According to r²SCAN, a neutral Al vacancy (V_Al) in A15 Nb₃Al (supercell size: 32 atoms) has a DOS near E_F (about ±0.4 eV) of 1.211 states/eV per atom.

According to GGA-PBE, neutral Al on the Ag site (Al_Ag) in cubic AlAg₃ (Pm3̄m) (supercell size: 32 atoms) has an average outward movement of the atoms coordinating the defect site of -0.023 angstrom and a displacement d_max of the most displaced host atom of 0.058 angstrom.

According to GGA-PBE, the (1 0 0) surface of α-CdSO₄ (13.1 Å thick layer) has a CBM depth below vacuum of 4.81 eV.

According to GGA-PBEsol, monoclinic Si₅C₃Ge₂ (C2) (remark: doubtful) has an effective mass of electrons of 0.25 m₀.

At the GGA-PBEsol level, a Pb-on-Na substitution (Pb_Na) in rhombohedral NaScO₂ (R3̄m) (1-in-7 doping, with +4.5% equibiaxial strain parallel to (0001)) shows a total spin moment per cell of 0.998 Bohr magnetons and a largest atomic spin magnetic moment of 0.142 Bohr magnetons.

According to GGA-PBE, the (111) surface of CaF2 (Fm-3m) (18.8 Å film) has a surface energy γ of 0.41 J/m^2. When the (111) surface of CaF2 (Fm-3m) is measured, the surface energy is 0.45 J/m² (single crystal, (111) face, low temperature, cleavage).

According to GGA-PBE, the (001) surface of NaO3Br (P213) (10.0 Å film) has a theoretical band-gap energy of 4.40 eV. As measured, bulk NaO3Br (P213) has an optical gap of 4.85 eV (single crystal, fundamental absorption, indirect transitions, optical absorption).

At the GGA-PBEsol level, tetragonal TiVC₂ (P4/mmm) shows a formation energy per atom of -0.72 eV atom⁻¹.